Calculated properties

AgCd₂AlO₄ (space group Pmn2₁) / B3LYP / ΔHf: -1.68 eV atom⁻¹
Ba₃Lu₂O₇ (space group I4/mmm) / r2SCAN meta-GGA / ΔHf: -3.00 eV atom⁻¹
FeHfCl₆ (space group P3̄1c) / r²SCAN+U+rVV10 / ΔHf: -1.77 eV atom⁻¹
LiCu₅I₆ (space group P3m1) / r²SCAN+rVV10 / ΔHf: -0.36 eV atom⁻¹